We ran DFT (r2SCAN) on Sr2LaGa2N3 (I4/mmm) and found that its ρ is 5.55 g/cc, its decomposition energy ΔE_d (compound minus competing phases) is 40 meV per atom, its E_coh is 4.34 eV atom⁻¹ and its electronic density of states at the Fermi level N(E_F) is 0.16 per eV per atom. When MgAlSiN3 (Cc) is calculated with DFT (PBEsol), the ρ is 3.17 g/cc. We ran DFT (PBEsol) on orthorhombic Cu1 Rb1 Se4 Sm2 (Cmcm, #63) and found that its ρ is 6.02 g/cc. When orthorhombic Bi6 Ni1 Rh1 (Pmc21, #26) is calculated with r2SCAN+rVV10, the ρ is 11.12 g/cc, the decomposition energy ΔE_d (compound minus competing phases) is 23 meV per atom, the E_coh is 3.32 eV atom⁻¹ and the electronic density of states at the Fermi level N(E_F) is 0.38 per eV per atom.